| Formula | Space group | Case | Functional | Remark | Result |
|---|---|---|---|---|---|
| (100) Ca₆ZnAl surface | I4/mmm | 10.5 Å film | r²SCAN+rVV10 | - | electron work function 3.0 eV |
| (10-11) Au₃Al₂ surface | R-3m | 10.5 Å film | r2SCAN | - | electron work function 4.6 eV |
| Nb3Ni2 | I4/mmm | - | HSE12s | - | D(E) averaged from about 0.4 eV below to about 0.4 eV above EF 0.721 states/eV per atom |
| CoTi₂Si₂ | P4/mbm | - | PBEsol | - | formation energy -0.8 eV/atom |
| 2H-WS2 | P63/mmc | La substituting for W, 1 in 8 | r²SCAN+D3(BJ) | - | cell length a 3.282 Å; c 12.32 Å; average of the 6 shortest interatomic distances from the doping site 2.673 Å; volume change per atom 6.614 % |
| CdSnSeTe | R3m | 2D form, 1 layer | rev-vdW-DF2 | doubtful | EA 4.7 eV |
| Ni8ZnHg5Ge2 | Amm2 | - | PET-OMat-S (machine-learned potential) | - | maximum zone-centre vibrational frequency of the computational cell 217.4 cm^-1 |
| Pb₅SnS₅Se | P3m1 | Bi_Sn, 1 in 4 | r2SCAN | doubtful | ΔE_sub 0.5 eV |
| hexagonal ZrO | P-62m | Lu substituting for Zr (6-fold site), 1 in 18 | HSE06 | doubtful: it includes the strain energy of another functional's geometry | ΔE_sub -0.1 eV |
| Ba₂HgS₃ | Pnma | - | r2SCAN | - | calculated largest eigenvalue gap in the neighborhood of the Fermi level 1.766 eV; calculated HOMO-LUMO energy gap ΔEHL 1.766 eV |
| CaTi₂O₄ | Cmcm | Re_Ti, 1 in 12 | r2SCAN | - | cell length a 3.084 Å; cell length b 9.685 Å; c 10.05 Å; average of the 6 shortest interatomic distances from the doping site 2.115 Å; volume change per atom 0.344 % |
| Al₃PO₇ | R3m | V_O⁰ (3-fold site), 33-atom cell | r2SCAN | - | calculated largest eigenvalue gap in the neighborhood of the Fermi level 4.442 eV; calculated HOMO-LUMO energy gap ΔEHL 4.442 eV |